{"compound": "Zn4Ga7Al", "space_group": "Amm2", "method": "DFT (LDA)", "density of electronic states g(E) within roughly 0.4 eV on either side of the Fermi level [states/eV per atom]": 0.329}
{"compound": "Nb5ZrCN5", "space_group": "#99", "system": "+1.6% uniaxial strain along [001]", "method": "DFT-PBE", "density of electronic states g(E) within roughly 0.4 eV on either side of the Fermi level [states/eV per atom]": 0.436}
{"compound": "ordered NbS0.5Se1.5", "space_group": "#187", "method": "DFT (LDA)", "remark": "doubtful", "density of electronic states g(E) within roughly 0.4 eV on either side of the Fermi level [states/eV per atom]": 0.718}
{"compound": "Nb2ZnSe6", "space_group": "#136", "system": "at 2 GPa", "method": "DFT-PBEsol", "density of electronic states g(E) within roughly 0.4 eV on either side of the Fermi level [states/eV per atom]": 0.494}
{"compound": "V2Ti3Ge3", "space_group": "#193", "system": "+1.6% uniaxial strain along [0001], other dimensions held", "method": "LDA (VWN)", "density of electronic states g(E) within roughly 0.4 eV on either side of the Fermi level [states/eV per atom]": 0.780}
{"compound": "B2NAs", "space_group": "#6", "method": "DFT (LDA)", "density of electronic states g(E) within roughly 0.4 eV on either side of the Fermi level [states/eV per atom]": 0.136}
{"compound": "Hf3NbO8", "space_group": "Amm2", "system": "-3% uniaxial strain along [010]", "method": "DFT-r2SCAN", "remark": "doubtful: the average over energy may be far from the value at the Fermi level itself, and can even change the other way", "density of electronic states g(E) within roughly 0.4 eV on either side of the Fermi level [states/eV per atom]": 0.308}
{"compound": "NbTi2ZrSi8", "space_group": "#38", "method": "DFT (LDA)", "density of electronic states g(E) within roughly 0.4 eV on either side of the Fermi level [states/eV per atom]": 0.344}
{"compound": "FeNbO4 (iron(III) niobate)", "space_group": "#65", "system": "spins ferromagnetic", "method": "WC", "density of electronic states g(E) within roughly 0.4 eV on either side of the Fermi level [states/eV per atom]": 0.332, "DOS spin polarization near E_F [%]": -18.62, "highest spin magnetic moment among all atomic sites [Bohr magnetons]": 3.796}
{"compound": "Sn (tin)", "space_group": "#191", "method": "TPSS", "density of electronic states g(E) within roughly 0.4 eV on either side of the Fermi level [states/eV per atom]": 0.517}
{"compound": "IrTiSi", "space_group": "#62", "system": "+1.2% uniaxial strain along [010]", "method": "DFT-PBEsol", "density of electronic states g(E) within roughly 0.4 eV on either side of the Fermi level [states/eV per atom]": 0.643, "strain energy [meV per atom]": 1.458, "uniaxial stress (tension positive) [GPa]": 2.831}
{"compound": "ordered Hf0.2Ti0.8Se2", "space_group": "#164", "method": "optB88-vdW", "density of electronic states g(E) within roughly 0.4 eV on either side of the Fermi level [states/eV per atom]": 0.285}
{"compound": "ScB7N8", "space_group": "#187", "method": "r²SCAN+SOC", "density of electronic states g(E) within roughly 0.4 eV on either side of the Fermi level [states/eV per atom]": 0.082}
{"compound": "TiZr2Hf3N6", "space_group": "#12", "system": "+3.6% uniaxial strain along [001]", "method": "PBEsol+SOC", "density of electronic states g(E) within roughly 0.4 eV on either side of the Fermi level [states/eV per atom]": 0.324}
{"compound": "AlNb3C2", "space_group": "#194", "method": "DFT-PBEsol", "density of electronic states g(E) within roughly 0.4 eV on either side of the Fermi level [states/eV per atom]": 0.282}
{"compound": "ScB2N3", "space_group": "#194", "system": "on the lattice of AlB2N3", "method": "rev-vdW-DF2", "density of electronic states g(E) within roughly 0.4 eV on either side of the Fermi level [states/eV per atom]": 0.610}
{"compound": "SiC (silicon carbide)", "space_group": "#25", "method": "GFN1-xTB (tight binding)", "density of electronic states g(E) within roughly 0.4 eV on either side of the Fermi level [states/eV per atom]": 0.207}
{"compound": "VAlTe4", "system": "freestanding sheet", "method": "DFT-PBE", "density of electronic states g(E) within roughly 0.4 eV on either side of the Fermi level [states/eV per atom]": 0.545, "highest spin magnetic moment among all atomic sites [Bohr magnetons]": 1.154}
{"compound": "MoFeB", "space_group": "Fmmm", "system": "+1% biaxial strain in the (001) plane", "method": "DFT-PBE", "density of electronic states g(E) within roughly 0.4 eV on either side of the Fermi level [states/eV per atom]": 0.686, "highest spin magnetic moment among all atomic sites [Bohr magnetons]": 2.017, "strain energy [meV per atom]": 2.723, "mean biaxial stress (tension positive) [GPa]": 4.053}
{"compound": "V3MoO8", "space_group": "#8", "system": "at 9 GPa", "method": "PBE+U", "density of electronic states g(E) within roughly 0.4 eV on either side of the Fermi level [states/eV per atom]": 0.308}
{"compound": "TiNb2N3", "space_group": "P4/mmm", "method": "revPBE", "density of electronic states g(E) within roughly 0.4 eV on either side of the Fermi level [states/eV per atom]": 0.480}
{"compound": "ordered SnSSe0.5Te0.5", "space_group": "#156", "method": "r²SCAN+D3(BJ)", "density of electronic states g(E) within roughly 0.4 eV on either side of the Fermi level [states/eV per atom]": 0.221}
{"compound": "Al6NiCo2Ru3", "space_group": "#65", "method": "DFT-r2SCAN", "density of electronic states g(E) within roughly 0.4 eV on either side of the Fermi level [states/eV per atom]": 0.509}
{"compound": "NiAuPtFe", "space_group": "#47", "system": "at 8 GPa", "method": "DFT-PBE", "density of electronic states g(E) within roughly 0.4 eV on either side of the Fermi level [states/eV per atom]": 0.948, "highest spin magnetic moment among all atomic sites [Bohr magnetons]": 3.145}
{"compound": "Zr3TiPt4Si4", "space_group": "Pm", "system": "+2% biaxial strain in the (001) plane", "method": "DFT-r2SCAN", "remark": "doubtful: the average over energy may be far from the value at the Fermi level itself, and can even change the other way", "density of electronic states g(E) within roughly 0.4 eV on either side of the Fermi level [states/eV per atom]": 0.314}
{"compound": "LuFe6Ge3Si3", "space_group": "P-6m2", "system": "+0.8% uniaxial strain along [0001]", "method": "vdW-DF-C09", "density of electronic states g(E) within roughly 0.4 eV on either side of the Fermi level [states/eV per atom]": 0.813, "DOS spin polarization near E_F [%]": -43.71, "highest spin magnetic moment among all atomic sites [Bohr magnetons]": 1.212}
{"compound": "ordered SnW0.5Mo0.5S4", "space_group": "#25", "system": "-3% biaxial strain in the (100) plane", "method": "r²SCAN+rVV10", "density of electronic states g(E) within roughly 0.4 eV on either side of the Fermi level [states/eV per atom]": 0.303}
{"compound": "TiNb2MoCo8", "space_group": "P-4m2", "system": "+2% biaxial strain in the (100) plane, other dimensions held", "method": "DFT-r2SCAN", "remark": "doubtful", "density of electronic states g(E) within roughly 0.4 eV on either side of the Fermi level [states/eV per atom]": 1.102, "DOS spin polarization near E_F [%]": -22.12, "highest spin magnetic moment among all atomic sites [Bohr magnetons]": 1.861}
{"compound": "ordered TaMoSe0.5Te3.5", "space_group": "#6", "method": "r²SCAN+rVV10", "density of electronic states g(E) within roughly 0.4 eV on either side of the Fermi level [states/eV per atom]": 0.420}
{"compound": "PtSSe", "space_group": "#156", "system": "P3m1 order with 20% unlike pairs", "method": "DFT-r2SCAN", "density of electronic states g(E) within roughly 0.4 eV on either side of the Fermi level [states/eV per atom]": 0.156}
{"compound": "AlTa3C2 MAX phase", "system": "+2% uniaxial strain along [0001]", "method": "DFT-PBEsol", "density of electronic states g(E) within roughly 0.4 eV on either side of the Fermi level [states/eV per atom]": 0.187, "strain energy [meV per atom]": 4.872, "uniaxial stress (tension positive) [GPa]": 6.470}
{"compound": "HfTiTa2Nb2C6", "space_group": "P3m1", "system": "-1.2% uniaxial strain along [0001]", "method": "DFT-PBEsol", "density of electronic states g(E) within roughly 0.4 eV on either side of the Fermi level [states/eV per atom]": 0.304, "strain energy [meV per atom]": 2.255, "uniaxial stress (tension positive) [GPa]": -5.475}